First-principles data

Calculations on Ti-site-substituted SrTiO3 in the perovskite structure (1 Zr per 4 f.u.) ((001)-oriented film under 0% biaxial strain, space group P1) with r2SCAN+rVV10 (remark: not checked against measurements; for one orientation of the dopants) yield an O weight at the valence band maximum (VBM) of 0.98, a CBM Ti fraction of 0.91 and a CBM O fraction of 0.07.